Compound, Space group, Case, Theory, Remark, Result, lab value
In3Ga2P5, Imm2, -, TASK, -, effective mass of electrons 0.14 m_e, -
tetragonal Sr₄GeS₅, "I4, #79", -, evGW@r²SCAN, doubtful: the cell's symmetry or starting geometry may have kept it from a lower structure, computed largest gap near EF 3.770 eV; computed energy separation between the highest filled and lowest empty states 3.770 eV, -
hexagonal Hf₅In₃, "P6₃/mcm, #193", "tantalum-on-hafnium substitution (Ta(Hf)) (8-fold site), 1 of 20 replaced", MS0, -, average DOS within approximately ±0.4 eV of the Fermi level 0.811 states/eV per atom, -
tetragonal germania, -, -, LDA, -, computed largest gap near EF 1.657 eV; computed energy separation between the highest filled and lowest empty states 1.657 eV, "optical gap = 5.35 eV (rutile, direct-allowed transition)"
Ta2W, -, "(110) film, about 9 Å thick ({611} on the underlying cubic axes), with Mn for the outermost W", r2SCAN, -, work function 3.82 eV, -
MgRuNiGa, F-43m, "(110) surface, 8.4 Å film", BEEF-vdW, doubtful: it includes the strain energy of another functional's geometry, surface energy σ 1.55 J m⁻², -
orthorhombic Ru₃Ga₂Al, "Cmmm, #65", -, TM, -, average DOS within approximately ±0.2 eV of the Fermi level 0.849 states/eV per atom, -
tetragonal Pd₃NiCu₂, "P4/mmm, #123", "neutral vacancy on the palladium sublattice (V(Pd)) (next to 8 Cu), supercell of 24 atoms", PBEsol, -, average DOS within approximately ±0.4 eV of the Fermi level 1.006 states/eV per atom; electron spin polarization in an energy window around EF -40.32 %; net magnetic moment of the simulation cell (spin only) 5.253 μ_B; largest atomic spin magnetic moment 0.884 μ_B, -
monoclinic Sn₂Ge₅Si, "Pm, #6", "neutral vacancy on the germanium sublattice (V(Ge)) (site 5 of 5), 32-atom cell, chemical potentials of the pure elements", HSE06, doubtful: it includes the strain energy of another functional's geometry, defect formation enthalpy ΔHf 2.68 eV, -
SrPdGa2Si, C2, -, r2SCAN, -, mean atomic volume 19.4 Å³ per atom, -
hexagonal Mg₄IrPtIn₂, "P6̄m2, #187", -, PBEsol, -, average DOS within approximately ±0.2 eV of the Fermi level 0.500 states/eV per atom; shear modulus (VRH average) 30.19 GPa; polycrystalline Young's modulus (Hill) 81.64 GPa; c11 157.9 GPa; c12 107.0 GPa; c13 42.19 GPa, -
AmOCl, P4/nmm, "neutral Cu interstitial, 24-atom cell, from the pure elements", HSE06, doubtful: it includes the strain energy of another functional's geometry, defect formation enthalpy ΔHf 2.35 eV, -
cubic BaSrSnBiO₆, "F4̄3m, #216", -, r2SCAN, -, computed energy band gap 0.00 eV, -
monoclinic Bi₂Sb₄S₃Te₆, "Cm, #8", -, HISS, -, effective mass of electrons 0.24 m_e, -
triclinic Ti₉MnGe₇, "P1, #1", pair arrangement: intermediate, HSEsol, doubtful: it includes the strain energy of another functional's geometry, pair binding energy (negative = bound) 0.331 eV, -
Zr10Ga3Sb3, P-62m, "neutral Zr vacancy (8-fold site), 32-atom cell, from the pure elements", HSE06, doubtful: it includes the strain energy of another functional's geometry, defect formation enthalpy ΔHf 2.40 eV, -
monoclinic In₂GaP₂As, "Cm, #8", "silicon-on-phosphorus substitution (Si(P)) (site 2 of 4), 1 of 12 replaced", r2SCAN, -, lattice parameter a 18.02 Å; b-axis lattice constant 4.102 Å; cell length c 8.259 Å; mean dopant–neighbour distance over the 4 closest atoms 2.535 Å; relative change in mean atomic volume 0.369 %, -
MgLaPt4Al2, R-3m, "Si substituting for Al, 1 in 8", r2SCAN, -, average DOS within approximately ±0.4 eV of the Fermi level 0.345 states/eV per atom, -
antiperovskite Ti₃InN, -, "rhodium-on-indium substitution (Rh(In)), 1 of 8 replaced", r2SCAN, "doubtful: the moment doesn't fit the electron count, so bands are partly filled on this k-mesh", computed energy separation between the highest filled and lowest empty states 0.000 eV, -
MnSn2, I4/mcm, "Be substituting for Sn, 1 in 16", PET-OMat-S (machine-learned potential), -, substitutional energy 1.30 eV, -
orthorhombic Y₅Ni₂Te, "Fmmm, #69", "iodine-on-tellurium substitution (I(Te)), 1 of 4 replaced", LDA, doubtful: it includes the strain energy of another functional's geometry, substitutional energy 0.77 eV, -
orthorhombic Y₃Cu₄Ge₄, "Immm, #71", -, PBEsol, -, average DOS within approximately ±0.4 eV of the Fermi level 0.240 states/eV per atom, -
tetragonal HfTaV₂Ge₂, "P4mm, #99", "scandium-on-hafnium substitution (Sc(Hf)), 1 of 4 replaced", PBEsol, -, average DOS within approximately ±0.4 eV of the Fermi level 0.474 states/eV per atom, -
triclinic Pd₃InAs, "P1, #1", "neutral vacancy on the indium sublattice (V(In)) (site 1 of 2), supercell of 30 atoms", PBEsol, -, average DOS within approximately ±0.4 eV of the Fermi level 0.426 states/eV per atom, -